## a-SiO2 with an OH site density of 4.1 sites/nm², reaction O-H* + Ru(EtCp)2 → O-Ru(EtCp)* + EtCpH (Ru(EtCp)2 = bis(ethylcyclopentadienyl)ruthenium) at a full inhibitor layer of (tert-butyl)(dimethylamino)dimethylsilane (bound by SiMe2(tBu)(NMe2) + H* → SiC6H15* + C2H7N; 2.1 per nm²), less one molecule per cell,, supercell area 1.45 nm², p_gas = 10 Pa
transition-state theory on r²SCAN+rVV10 results
remark: not checked against measurements; one patch of a glass that a learned potential made; the slab has a lower form; with estimated vibrations
Arrhenius activation energy of desorption of the gaseous product (250 °C): 0.95 eV
log10 of the prefactor of desorption of the gaseous product in s⁻¹ (250 °C): 20.5
log10 of the rate constant of desorption of the gaseous product in s⁻¹ (250 °C): 11.3